Calculated properties

Calculations on an InRuZr6(10-10) slab (R-3, no. 148) (7.0 Å film) with hybrid DFT (HSE06) (remark: doubtful: it includes the strain energy of another functional's geometry) yield an E_surf of 1.72 J/m².

With optB88-vdW, we obtain for a CGeSi8(11-20) slab (R3m, no. 160) (5.6 Å film) (remark: doubtful: it includes the strain energy of another functional's geometry) an E_surf of 1.24 J/m².

Calculations on a neutral Ti-on-Ga antisite in MgTiGa2 (P4/mmm) (32-atom cell) with HSEsol yield a D(E) averaged from about 0.4 eV below to about 0.4 eV above EF of 0.358 states/eV per atom.

With hybrid DFT (HSE06), we obtain for Ga3K2NaTe6 (C2/m, no. 12) (remark: doubtful) a calculated energy band gap of 0.28 eV.

With DFT (LDA), we obtain for Zr6BI12 (R-3) a D(E) averaged from about 0.4 eV below to about 0.4 eV above EF of 0.193 states/eV per atom.

Calculations on Ca2Ni4P3Zn (C222, no. 21) with DFT (LDA) yield a D(E) averaged from about 0.4 eV below to about 0.4 eV above EF of 0.544 states/eV per atom.

With DFT (r2SCAN), we obtain for a RhSc3(010) slab (Pnma, no. 62) (8.4 Å film) an E_surf of 1.35 J/m².

Calculations on Ge2Ni9Sc (P4/mmm, no. 123) with DFT (r2SCAN) yield a lattice parameter along the a axis of 3.599 Å and a length of lattice vector c of 10.62 Å.